hydroxylated α-cristobalite SiO2(101) (single silanols, 4.9 OH/nm²), O atom (in C2H6AlO3; bonded to 2 O) of the adsorbed product of the step O-AlMe2* + O3 → O-AlMe(CH2-OOOH)* (earlier: AlMe3 monomer binds at O-H and loses Me as CH4), adsorbed at an areal density of 0.61/nm² by r²SCAN ΔSCF on r²SCAN+rVV10 geometries (remark: its lab check passed, but had no case like this; the product may have lower forms; less sure, as electrons probably drifted into a level that the hole pulls down) => binding energy Eb of the oxygen 1s level with respect to the vacuum level of the surface without adsorbates (calibrated to one measured line) 540.41 eV, XPS chemical shift of O 1s from the substrate component 2.44 eV, final-state term of ΔEB(O 1s) relative to the substrate peak -0.24 eV